DFT results

r²SCAN run on tetragonal La2NbAsO8 in I-4m2, tetragonal, -1% equibiaxial strain in (100) finished: energy difference ΔE with respect to the unstrained lattice = 2.795 meV per atom, direction-averaged in-plane stress σip (positive for tension) = -2.891 GPa
r²SCAN run on Cd4HgTe5 in R3m, +1.5% shear strain between [11-20] and [0001] finished: energy difference ΔE with respect to the unstrained lattice = 0.301 meV per atom, σ_shear = 0.182 GPa
GGA-PBEsol run on trigonal Ga3Al2BAs6 in P3m1, trigonal, +0.8% equibiaxial strain in (0001) finished: energy difference ΔE with respect to the unstrained lattice = 1.374 meV per atom, direction-averaged in-plane stress σip (positive for tension) = 1.277 GPa
PET-OMat-S (machine-learned potential) run on tetragonal Ti3Zn2Ga in P4/mmm, tetragonal, -1.5% equibiaxial strain in (001) finished: energy difference ΔE with respect to the unstrained lattice = 2.268 meV per atom, direction-averaged in-plane stress σip (positive for tension) = -1.612 GPa
r²SCAN run on AlB2N3 in I-4m2, +0.5% biaxial strain in the (001) plane finished: energy difference ΔE with respect to the unstrained lattice = 0.614 meV per atom, direction-averaged in-plane stress σip (positive for tension) = 3.120 GPa
GGA-PBEsol run on trigonal In2GaP3 in P3m1, trigonal, -0.75% equibiaxial strain in (0001) finished: energy difference ΔE with respect to the unstrained lattice = 1.298 meV per atom, direction-averaged in-plane stress σip (positive for tension) = -1.130 GPa
r²SCAN+SOC run on zircon-type HfSiO4, -1% equibiaxial strain in (100) finished: energy difference ΔE with respect to the unstrained lattice = 3.967 meV per atom, direction-averaged in-plane stress σip (positive for tension) = -6.016 GPa
r²SCAN run on trigonal Cs2AgRhCl6 in P-3m1, trigonal, +2% (10-10) biaxial strain, out-of-plane dimension fixed finished: energy difference ΔE with respect to the unstrained lattice = 1.805 meV per atom, direction-averaged in-plane stress σip (positive for tension) = 0.466 GPa
r²SCAN+rVV10 run on orthorhombic AgTlTe in Pnma, orthorhombic, +1.6% (001) biaxial strain, out-of-plane dimension fixed finished: energy difference ΔE with respect to the unstrained lattice = 3.969 meV per atom, direction-averaged in-plane stress σip (positive for tension) = 1.372 GPa
HSE run on infinite-layer LaNiO2, -1% equibiaxial strain in (100) (remark: doubtful) finished: energy difference ΔE with respect to the unstrained lattice = 2.480 meV per atom, direction-averaged in-plane stress σip (positive for tension) = -3.076 GPa
GGA-PBEsol run on orthorhombic ordered In0.8Ga0.2As in Imm2, orthorhombic, -1% uniaxial deformation along [100] finished: energy difference ΔE with respect to the unstrained lattice = 0.665 meV per atom, σ (uniaxial, tension positive) = -0.791 GPa
optB86b-vdW run on rhombohedral Sb2S2Se in R-3m, rhombohedral, -2.25% equibiaxial strain in (0001) (remark: doubtful) finished: energy difference ΔE with respect to the unstrained lattice = 8.255 meV per atom
GGA-PBEsol run on orthorhombic ordered Mg0.75Zn0.25Se in Amm2, orthorhombic, -2% equibiaxial strain in (010) finished: energy difference ΔE with respect to the unstrained lattice = 4.873 meV per atom, direction-averaged in-plane stress σip (positive for tension) = -1.494 GPa
PET-MAD-S 1.6 (machine-learned potential) run on trigonal Pb4Cd2Se5Te in P-3m1, trigonal, +0.75% equibiaxial strain in (0001) finished: energy difference ΔE with respect to the unstrained lattice = 0.664 meV per atom, direction-averaged in-plane stress σip (positive for tension) = 0.511 GPa
Stillinger-Weber (force field) run on monoclinic CdZn3Se2Te2 in Pm, monoclinic, -1.2% equibiaxial strain in (010) finished: energy difference ΔE with respect to the unstrained lattice = 2.722 meV per atom, direction-averaged in-plane stress σip (positive for tension) = -1.362 GPa
GFN1-xTB (tight binding) run on GaAl2PAs2 in P3m1, +2.4% biaxial strain in the (0001) plane finished: energy difference ΔE with respect to the unstrained lattice = 9.993 meV per atom, direction-averaged in-plane stress σip (positive for tension) = 2.939 GPa
GGA-PBEsol run on monoclinic ScBiO3 in Cc, monoclinic, +3% equibiaxial strain in (001) finished: energy difference ΔE with respect to the unstrained lattice = 11.07 meV per atom, direction-averaged in-plane stress σip (positive for tension) = 4.255 GPa
rigid-ion Morse (force field) run on monoclinic SrAl2O4 in C2, monoclinic, -1.5% equibiaxial strain in (010) finished: energy difference ΔE with respect to the unstrained lattice = 2.125 meV per atom, direction-averaged in-plane stress σip (positive for tension) = -1.707 GPa
PET-OMAD-S (machine-learned potential) run on rhombohedral Cd5SSeTe3 in R3m, rhombohedral, +1.6% uniaxial deformation along [0001] finished: energy difference ΔE with respect to the unstrained lattice = 1.386 meV per atom, σ (uniaxial, tension positive) = 0.903 GPa
rev-vdW-DF2 run on WSTe in R3m, -1.5% biaxial strain in the (0001) plane, other dimensions held finished: energy difference ΔE with respect to the unstrained lattice = 7.218 meV per atom, direction-averaged in-plane stress σip (positive for tension) = -3.506 GPa
PET-OMat-S (machine-learned potential) run on rhombohedral HfNbC2 in R-3m, rhombohedral, +1% equibiaxial strain in (11-20) finished: energy difference ΔE with respect to the unstrained lattice = 3.835 meV per atom, direction-averaged in-plane stress σip (positive for tension) = 5.127 GPa
r²SCAN run on rhombohedral CaB2SiO6 in R-3, rhombohedral, -1% equibiaxial strain in (11-20) finished: energy difference ΔE with respect to the unstrained lattice = 1.880 meV per atom, direction-averaged in-plane stress σip (positive for tension) = -3.246 GPa
GFN1-xTB (tight binding) run on tetragonal ordered GaP0.2As0.8 in I-4m2, tetragonal, +1.6% equibiaxial strain in (001) finished: energy difference ΔE with respect to the unstrained lattice = 3.076 meV per atom, direction-averaged in-plane stress σip (positive for tension) = 1.299 GPa
GGA-PBEsol run on orthorhombic Cu2GeS2Te in Imm2, orthorhombic, -2% uniaxial deformation along [010] finished: energy difference ΔE with respect to the unstrained lattice = 2.532 meV per atom, σ (uniaxial, tension positive) = -1.999 GPa